Computed values

formula, space group, case, method, remark, surface energy [J/m2]
TiIn, Pmma, "(110) surface, 10.2 Å film", LDA, doubtful: it includes the strain energy of another functional's geometry, 1.6
(11-20)-oriented hexagonal CoPdNi2 surface, P-6m2, 5.1 Å film, EAM (force field), -, 1.9
(100)-oriented tetragonal CsKPdH4 surface, I-4m2, 15.2 Å film, PBEsol, -, 0.1
(100)-oriented tetragonal CuGaAl surface, P4/nmm, 22.4 Å film, BEEF-vdW, doubtful: it includes the strain energy of another functional's geometry, 1.1
(100)-oriented tetragonal BaGaAl surface, P4/nmm, 8.9 Å film, PBEsol+D3(BJ), doubtful: it includes the strain energy of another functional's geometry, 1.1
(100)-oriented tetragonal CaRu2GeAs surface, I4mm, 8.4 Å film, vdW-DF3-opt2, doubtful: it includes the strain energy of another functional's geometry, 1.8
(101)-oriented tetragonal Ti3Pd2 surface, P4/mmm, 5.6 Å film, PET-OMat-S (machine-learned potential), -, 1.8
(100)-oriented tetragonal Cr4Fe5 surface, I4/mmm, 8.3 Å film, PBEsol, doubtful, 3.2
(10-10)-oriented hexagonal Mg3Y3RhPd2 surface, P-62m, 6.3 Å film, r²SCAN+D3(BJ)-ATM, -, 1.3
(100)-oriented tetragonal CaMgSi2P4 surface, I-4, 9.5 Å film, optB88-vdW, doubtful: it includes the strain energy of another functional's geometry, 1.0
(11-20)-oriented rhombohedral Pb3SnS3Se surface, R3m, 6.3 Å film, LDA, doubtful: it includes the strain energy of another functional's geometry, 0.5
(001)-oriented tetragonal ordered Sr0.8Ca0.2O surface, I4/m, 5.1 Å film, rigid-ion Morse (force field), -, 0.6
(110)-oriented tetragonal SnSe surface, I4/mmm, 9.1 Å film, mBEEF, doubtful: it includes the strain energy of another functional's geometry, 0.2
(100)-oriented tetragonal Ni3Si surface, I4/mmm, 5.2 Å film, r²SCAN+rVV10, -, 2.7
(11-20)-oriented rhombohedral SrMgZn2 surface, R-3m, 9.2 Å film, HSE06, doubtful: it includes the strain energy of another functional's geometry, 0.7
(101)-oriented tetragonal Hg2SiTe4 surface, I-42m, 16.7 Å film, TM, doubtful: it includes the strain energy of another functional's geometry, 0.2
(10-10)-oriented hexagonal CaIrSn surface, P-62m, 6.2 Å film, PBEsol, -, 1.2
CdVO3, Pnma, "(100) surface, 21.4 Å film", PBEsol, -, 0.6
(010)-oriented orthorhombic SrCa2Au surface, Pnma, 5.0 Å film, PBEsol, -, 0.5
(100)-oriented tetragonal CaRhGa3 surface, I4mm, 12.6 Å film, OFR2, doubtful: it includes the strain energy of another functional's geometry, 1.1
(010)-oriented monoclinic ordered Cd0.8Hg0.2Se0.2Te0.8 surface, Cm, 9.1 Å film, r2SCAN, -, 0.2
(010)-oriented monoclinic ordered In0.6Ga0.4P0.8Sb0.2 surface, Cm, 6.2 Å film, HSE06, -, 0.7
(101)-oriented tetragonal Ca4La2As3O2 surface, I4/mmm, 4.4 Å film, SevenNet-0 (machine-learned potential), -, 0.6
(111)-oriented L12 YPd3 surface, -, 4.7 Å film, LDA, doubtful: it includes the strain energy of another functional's geometry, 1.7